Computed values

## RaBaTi2S6 (space group P3m1)
DFT (r2SCAN) results
D_calc: 4.53 g/cc
formation energy ΔEcp relative to the most competing phases: 7 meV per atom
cohesive energy (E_coh): 5.00 eV per atom

## SrZnB2O5 (space group C2)
DFT (PBE) results
D_calc: 3.79 g/cc
formation energy ΔEcp relative to the most competing phases: 25 meV per atom
cohesive energy (E_coh): 5.83 eV per atom

## phosphorus oxynitride (space group Cmmm), no spin
DFT (r2SCAN) results
D_calc: 4.21 g/cc
cohesive energy (E_coh): 4.57 eV per atom

## Ti2RuCu (space group Fm-3m)
DFT (r2SCAN) results
D_calc: 7.52 g/cc
formation energy ΔEcp relative to the most competing phases: 89 meV per atom
cohesive energy (E_coh): 5.29 eV per atom
density of states at the Fermi energy: 0.70 per eV per atom

## KCr4O8 (space group I4/m)
r2SCAN+U results
D_calc: 4.43 g/cc
formation energy ΔEcp relative to the most competing phases: 8 meV per atom
density of states at the Fermi energy: 0.22 per eV per atom

## EuPb2P2 (space group P63/mmc)
r2SCAN+rVV10 results
D_calc: 6.90 g/cc
formation energy ΔEcp relative to the most competing phases: -11 meV per atom
cohesive energy (E_coh): 3.77 eV per atom
density of states at the Fermi energy: 0.08 per eV per atom

## MgAl2TiN4 (space group P-3m1)
DFT (r2SCAN) results
D_calc: 3.71 g/cc
formation energy ΔEcp relative to the most competing phases: 149 meV per atom
cohesive energy (E_coh): 5.54 eV per atom

## Y2CdSeS3 (space group R-3m)
r2SCAN+D4 results
D_calc: 4.25 g/cc
formation energy ΔEcp relative to the most competing phases: 31 meV per atom

## L12 DyAl3
DFT (r2SCAN) results
D_calc: 5.34 g/cc
formation energy ΔEcp relative to the most competing phases: 16 meV per atom
density of states at the Fermi energy: 0.27 per eV per atom
measured: DyAl3 (phase not stated): density 5.267 g/cm³ (X-ray density)

## GdMgAg (space group P-62m)
DFT (r2SCAN) results
D_calc: 6.69 g/cc
formation energy ΔEcp relative to the most competing phases: -41 meV per atom
density of states at the Fermi energy: 0.76 per eV per atom

## Cr2NbO6 (space group P42/mnm)
r2SCAN+U results
D_calc: 5.21 g/cc
formation energy ΔEcp relative to the most competing phases: 23 meV per atom
density of states at the Fermi energy: 0.21 per eV per atom

## HfTaCo2H6 (space group Amm2)
DFT (r2SCAN) results
D_calc: 10.96 g/cc
formation energy ΔEcp relative to the most competing phases: 14 meV per atom
cohesive energy (E_coh): 4.01 eV per atom
density of states at the Fermi energy: 0.23 per eV per atom